Calculated properties

| Compound | System | Method | Remark | Result |
|---|---|---|---|---|
| gallium zinc oxide (amorphous, 1 Ga per 2 Zn) | Zn atom (bonded to 4 O at 1.91 to 2.06 Å) (the 3rd highest in coupling of 3 such), sample 4, generated by quenching, no defect introduced | r2SCAN | such values missed their lab check; a learned potential made the glass | ⁶⁷Zn C_Q -22.4 MHz; ηQ 0.77 |
| gallium zinc oxide (amorphous, 2 Ga per 1 Zn) | Zn atom (bonded to 4 O at 1.89 to 2.00 Å), sample 8, generated by quenching, no defect introduced | r2SCAN | such values missed their lab check; a learned potential made the glass; the sign means little, as η is near 1 | ⁶⁷Zn C_Q 20.3 MHz; ηQ 0.90 |
| CH3CH2I adsorbed on Cl-precovered Mo(110) with 8.9 Cl atoms per nm² | slab area 1.12 × 10⁻¹⁴ cm² per cell | rev-vdW-DF2 | - | longest carbon-hydrogen bond length in the adsorbate 1.10 Å; r(C–C) within the adsorbate 1.51 Å; d(C–I) in the adsorbate 2.18 Å |
| amorphous In-Ga-Zn oxide (In:Ga:Zn = 4:1:1) | O atom (bonded to 3 In; 2.97 Å from the defect) at an O vacancy (charge 0; the missing O was bonded to 2 In and 1 Ga; nearest metals Ga at 1.6 Å, In at 1.8 Å, In at 2.5 Å, In at 3.3 Å and In at 3.5 Å) | HSE06 on r2SCAN geometries | such values missed their lab check; a learned potential made the glass | ¹⁷O quadrupole coupling C_Q (eQV_zz/h) 5.12 MHz |
| V_O with 2 added F near the a-SiO2/a-InGaZnO4 interface | 6.3 Å from interface 2 on the amorphous InGaZnO4 side | r2SCAN | one site in one model; an unsure charge correction; a lower structure may be missing; its depth differs with its charge; not checked against measurements | ΔE_pass relative to F2 molecules, EF at mid-gap of a-InGaZnO4 (negative = exothermic) -5.61 eV; passivation energy, 2 HF in and H2 out, exothermic < 0, Fermi level at amorphous InGaZnO4 mid-gap 0.03 eV |
| surface reaction Mo(HI)(NH)I(ads) → Mo(NH)I(ads) + HI(ads) on Mo/N-terminated β-Mo2N(001) | - | RPBE//rev-vdW-DF2 | the program warned about an electronic state | forward barrier Ea,fwd, referenced to the adsorbed reactant 0.06 eV |
| the gas-phase protolysis ScBrF2 + HF → ScF3 + HBr | - | collision-limit rate theory on r2SCAN-D4//ωB97X-D3(BJ) | the same calculation in ωB97M-V missed its lab check on rates; no saddle was found, and the real rate may be far lower | log10 k∞ at 100 °C (upper limit, k∞ in cm³ molecule⁻¹ s⁻¹) -9.3; log10 k∞ at 200 °C (upper limit, k∞ in cm³ molecule⁻¹ s⁻¹) -9.3; log10 k∞ at 300 °C (upper limit, k∞ in cm³ molecule⁻¹ s⁻¹) -9.2; log10 k∞ at 400 °C (upper limit, k∞ in cm³ molecule⁻¹ s⁻¹) -9.2 |
| low-cristobalite SiO2(101) carrying 4.9 single (Q³) SiOH groups per 100 Å² | reaction O-H* + BH3 → O-BH2* + H2 (first ligand exchange), simulation box cross-sectional area: 1.63 nm2 | r2SCAN+rVV10 | charges from the smooth valence density | Bader charge on the reacting B atom in the transition state 1.92 e |